compound, space group, case, theory, result
ZrGe2, I41/amd, -, r²SCAN, mean E_vac for a set of vacancies 0.82 eV
cubic Mo8Ca8Ba15O48, F-43m, -, r²SCAN, V/N 15.0 A^3/atom
trigonal Ga2Ta2C, P-3m1, -, r²SCAN, formation enthalpy -0.32 eV per atom
monoclinic Al3GaO6(010) slab, Pc, -, r²SCAN, surface energy σ 2.12 J m⁻²
monoclinic AlIn7Zn8S16Cl8, P2, Li_Zn center, "the study of a defect (r2SCAN, against HSE06's band edges, with one trapped carrier's self-interaction removed)", "defect formation energy E_f (E_F at midgap, most favorable chemical potentials) 0.77 eV"
monoclinic AgLa6Sb5, C2/m, -, r²SCAN, V/N 34.8 A^3/atom
orthorhombic In3SeS2, Cmcm, -, r2SCAN+rVV10, formation enthalpy -0.68 eV per atom
La9Ta2PoO21, P1, -, r2SCANh, computed band gap E_g 1.89 eV